model SiOCH: methylated a-SiO₂, 2.8 Si-CH₃ nm⁻², 1.4 OH nm⁻², reaction [CHO2]* + Ru(EtCp)2 → EtCp* + [CHO2]Ru(EtCp) (Ru(EtCp)2 = bis(ethylcyclopentadienyl)ruthenium) at a full inhibitor layer of HCOOH (bound by HCOOH + OH* → CHO2* + H2O; 1.4 per nm²), 1.45 nm² surface unit cell by r2SCAN+rVV10 (remark: not checked against measurements; from a constrained structure, not a true saddle; one patch of a glass that a learned potential made; the slab may have a lower form) → transition-state energy relative to the separated reactants 2.75 eV, ΔE‡ (from the adsorbed state) 3.43 eV
freestanding (100)-oriented nonpolar Pbcn HfO₂ thin film with a thickness of 6 cation layers, orientation given for a 4.9 × 5.7 × 5.2 Å bulk cell, top and bottom each with 1 × (O exchanged for 2 F) per 30 Å² by one-shot HSE06 on r2SCAN+rVV10 orbitals and geometries (remark: this method missed its lab check; the k-mesh can miss a band edge) → bulk-referenced ionization potential (average of the two surfaces) 9.59 eV
ZrO2 (space group Pca21), Na on Zr's site, with the pure elements as reservoirs by r2SCAN with HSE06 band edges (remark: not checked against measurements) → defect formation energy at mid-gap 7.13 eV, equilibrium charge state for a mid-gap Fermi level -3 e
β-Ga₂O₃ (space group C2/m, monoclinic), nitrogen substituting for oxygen (NO), at the O site with 3 Ga neighbors (average distance 1.91 Å), spin moment 1 μB in the +2 charge state and 0 μB in the +1 charge state, with the +1 charge state in a metastable structure by HISS (remark: the host also self-traps holes; such values missed their lab check) → spectral width of the emission at T = 0 K (h⁺ capture, initial q = +1) 0.59 eV
InGaZnO₄ (amorphous, low density, 5.53 g/cm³), 13 O atoms (those within 4 Å of the defect) at an O vacancy holding one H (charge +1; as H on metal; the missing O was bonded to 2 In and 1 Zn; nearest metals In at 2.1 Å, In at 2.1 Å, Zn at 2.7 Å, Zn at 3.6 Å and Zn at 3.6 Å) by DFT (r2SCAN) (remark: not checked against measurements; a learned potential made the glass; without the cell's charged background, about 0.2 eV higher per unit of positive charge) → mean O 1s ΔBE (initial state, same atoms, defective minus defect-free) 0.18 eV
Au₄Al (space group P2₁3, cubic), crystal structure from r2SCAN by DFT (PBEsol) → areal ballistic conductance for transport normal to the (001) plane 0.355 ×10¹⁵ S/m², areal ballistic conductance for transport normal to the (110) plane 0.363 ×10¹⁵ S/m², areal ballistic conductance for transport normal to the (111) plane 0.366 ×10¹⁵ S/m²
V₂GaC (space group P6₃/mmc, hexagonal) by r2SCAN + Boltzmann transport (remark: this method missed its lab check) → electrical resistivity due to phonon scattering at 673 K, current along a 45.0 μΩ cm, ρph along the c axis at 673 K 109 μΩ cm, phonon-limited electrical resistivity at 673 K, averaged over directions 55.9 μΩ cm
GaN (wurtzite), In content 16.7% of cation sites, (0001) film, +3% epitaxial strain, one Ga₄₀In₈N₄₈ SQS supercell by DFT (PBEsol) (remark: the same calculation in r2SCAN+rVV10 missed its lab check) → in-plane optical dielectric constant (perpendicular to c) 6.69, high-frequency dielectric constant parallel to the c axis 6.71